Calculated properties

Crystal, Space group, System, experiment, Method, Calculated bandgap [eV]
Ti2NiZn5, I4/mmm, +1% biaxial strain in the (110) plane, -, AM05, 0.0
Ge4S2SeTe, P4/mmm, -, -, r2SCAN, 0.0
InGa2B2As5, R3m, -, -, r2SCAN, 0.0
SiO2 (silica), I41/amd, -, "SiO2 (amorphous, fused silica): band gap 9.0 eV (298 K)", r2SCAN+D3(BJ), 7.4